We ran PBEsol on a substitutional Zn dopant in diamond cubic Si (Fd-3m, #227) (charge -2) and found that its interatomic separation r(Zn-Si) for the 4 Si atoms closest to Zn is 2.32 angstrom and its radial force constant k$_{r}$ between Zn and each of its 4 nearest Si neighbours is 6.6 eV/Å².